r2SCAN+U run on CaCoTi(PO4)3 [R3c] finished: largest atomic moment = 3.07 μB, magnetisation = 0.00 T, lead of parallel spins over the best other order = -30 meV per magnetic atom
r2SCAN meta-GGA run on tetragonal Fe₅Ir₄ [No. 139] finished: net magnetic moment = 0.37 μB/atom
r2SCAN meta-GGA run on trigonal AuGa₃Mg₂ [No. 156] finished: formation energy = -0.26 eV/atom
Boltzmann equation in r2SCAN run on ternary skutterudite Ge₃Rh₂Se₃ finished: share of the lattice thermal conductivity that is tunnelling between modes at 300 K by the Boltzmann equation in r2SCAN = 3.00 %, ratio of the best direction's lattice thermal conductivity to the worst's at 300 K by the Boltzmann equation in r2SCAN = 1.01, lattice thermal conductivity in its worst direction at 300 K by the Boltzmann equation in r2SCAN = 9.51 W/(m K), mean width of the phonons, as a share of their frequency, at 300 K by the Boltzmann equation in r2SCAN = 0.30 %, mean lattice thermal conductivity at 300 K by the Boltzmann equation in r2SCAN = 9.54 W/(m K)
r2SCAN meta-GGA run on tetragonal Ga₄GeSb₂Se [No. 82] finished: formation energy = -0.28 eV/atom
HSE06 hybrid DFT run on rhombohedral Bi₆NpO₁₂ [No. 148] finished: calculated least direct gap = 3.17 eV, calculated band gap with spin-orbit coupling = 2.89 eV
Boltzmann equation in r2SCAN+rVV10 run on rhombohedral Sb₂Se₂Te [No. 160] finished: mean width of the phonons, as a share of their frequency, at 300 K by the Boltzmann equation in r2SCAN = 8.22 %
r2SCAN+rVV10 run on triclinic SbSe₃Te [No. 2] finished: bulk modulus = 26 GPa
r2SCAN meta-GGA run on orthorhombic Ag₄Ga₄Sr₃ [No. 71] finished: volume = 23.5 Å³/atom
r2SCAN with the gap of G₀W₀@r2SCAN, with independent particles run on AgMg2GaSe4 [I-42m], gap: G0W0, wavelength: 532, pitch: 239, height: 266 finished: film's refractive index n at 532 nm = 2.41, film's extinction coefficient k at 532 nm = 0.00
r2SCAN meta-GGA run on Zr5AlSn2 [I4/mcm], (111) surface finished: surface energy = 1.71 J/m2
strained cells' levels (r2SCAN, without spin-orbit coupling) run on tetragonal BeCdS₂ [No. 122] finished: holes' deformation potential = 1.0 eV
Boltzmann equation in PET-MAD, on a structure that the potential relaxed and DFT didn't run on monoclinic ClLiMgMoO₄ [No. 11], temperature: 300 finished: mean width of the phonons, as a share of their frequency, at 300 K by the Boltzmann equation in a learned potential = 10.80 %
r2SCAN meta-GGA run on orthorhombic B₄NbTi [No. 71] finished: volume = 8.9 Å³/atom
an independent-particle absorption spectrum (r2SCAN, shifted to HSE06's gap) run on monoclinic As₄Si₂Sr₃ [No. 15], gap: HSE06, wavelength: 589, thickness: 500 finished: calculated height of the onset of absorption above the band gap = 0.37 eV, refractive index at 589 nm = 3.58, birefringence at 589 nm = 0.388
r2SCAN+rVV10 run on trigonal In₂Mg₂Te₅ [No. 164] finished: lattice thermal conductivity along a at 300 K by the Boltzmann equation in r2SCAN = 2.20 W/(m K), lattice thermal conductivity along b at 300 K by the Boltzmann equation in r2SCAN = 2.20 W/(m K), lattice thermal conductivity along c at 300 K by the Boltzmann equation in r2SCAN = 0.63 W/(m K), free path beyond which half of the heat is carried at 300 K by the Boltzmann equation in r2SCAN = 20.1 nm, mean lattice thermal conductivity with one isotope of each element at 300 K by the Boltzmann equation in r2SCAN = 1.69 W/(m K), share of the heat-carrying phonons' scattering that is by four-phonon collisions at 300 K by the Boltzmann equation in r2SCAN = 15.8 %